| Formula | Space group | Theory | Electronic DOS at the Fermi energy [per eV per atom] |
|---|---|---|---|
| ordered Ba0.0625Sr0.75Ca0.1875 | P4/mmm, #123 | DFT-r2SCAN | 0.84 |
| BaPdPt2Ga4 | R-3m, #166 | DFT-r2SCAN | 0.27 |